Simulation summary

crystal  symmetry  functional  calculated band gap [eV]  observed
monoclinic BaLu2Hf4S12  C2/m, no. 12  r2SCAN+rVV10  1.92  -
tetragonal AgPt2O6  P42/mnm, no. 136  r²SCAN  0.00  -
Zr2O3(TeO3)  P21  DD-r2SCANH with spin-orbit coupling  5.10  -
Na7EuBe8SiO4(AsO4)7  I-4  HSE  2.51  -
monoclinic KBaBi(BO3)2  C2/m, no. 12  HSE  4.27  -
cubic In3GaO6  Ia-3, no. 206  r²SCAN  1.78  -
TlTaF8  P-1  r²SCAN  3.22  -
monoclinic Zr2SnO5  P21/c, no. 14  r2SCANh  3.17  -
hexagonal Rb2Hf3Te7  P63/m, no. 176  HSE  0.98  -
tetragonal MgAlReN4  P4122, no. 91  HSEsol  2.77  -
trigonal In6W4Se17  P3, no. 143  HSE  1.42  -
orthorhombic NaLaTi2O6 (sodium lanthanum titanate)  Pmn21, no. 31  r²SCAN  2.60  -
Sc2Hf3Co3Cu2Sn2Sb3  R3m  r²SCAN  0.62  -
monoclinic Lu2ScAlO6  P21/c, no. 14  r2SCAN0  7.70  -
trigonal GeSb2O6  P312, no. 149  r2SCAN+rVV10  2.09  -
orthorhombic InClF2  C2221, no. 20  G0W0 with spin-orbit coupling  5.71  -
triclinic Ag15Cd8GaGe8S32  P1, no. 1  r2SCANh  1.47  -
Cu2MoO5  C2/m  HSE  3.18  -
monoclinic CeTh3O8  C2/m, no. 12  HSE  3.55  -
LuAG (LuAG)  -  HSE  6.61  band gap = 7.0 eV (garnet)
tetragonal Cu2BeSiTe4  I-4, no. 82  DD-RSH-CAM with spin-orbit coupling  1.29  -
tetragonal CaBe5N4  I-4, no. 82  DD-r2SCANH  4.71  -
Ni4Sn3  Pm  HSE  0.00  -
monoclinic Ag3PbZn4In(AsO4)6  C2, no. 5  r²SCAN  0.34  -